single Ta atom adsorbed at an A-type, square-microfaceted step of Ni(111) / r2SCAN+rVV10 (remark: the adatom is metastable, as it's lower once it enters or rearranges the surface) / energy at the step's foot relative to the terrace -1.515 eV
single Co atom adsorbed at an A-type, square-microfaceted step of Os(0001) / GGA-PBEsol / energy at the step's foot relative to the terrace -1.157 eV
single Sb atom adsorbed at an A-type, square-microfaceted step of Ir(111) / r2SCAN+rVV10 / energy at the step's foot relative to the terrace -1.064 eV
a single Ir adatom at a B step (with a triangular microfacet) of Zr(0001) / r2SCAN+rVV10 (remark: the slab's magnetism may be an artefact) / energy at the step's foot relative to the terrace -0.705 eV
a single Cr adatom at an A step (with a square microfacet) of Pd(111) / RPBE (remark: the slab's magnetism may be an artefact) / energy at the step's foot relative to the terrace -0.838 eV
Au/Ta(110), single adatom at a close-packed step / r2SCAN+rVV10 (remark: the program warned about an electronic state; the slab's magnetism may be an artefact) / energy at the step's foot relative to the terrace -0.322 eV
single Zn adatom at a triangular-microfacet step edge (B step) on the (0001) face of Ru / r2SCAN+rVV10 (remark: the program warned about an electronic state; the slab's magnetism may be an artefact) / energy at the step's foot relative to the terrace -0.546 eV
single Sn adatom at a triangular-microfacet step edge (B step) on the (0001) face of Ti / GGA-PBEsol (remark: the adatom is metastable, as it's lower once it enters or rearranges the surface) / energy at the step's foot relative to the terrace -0.577 eV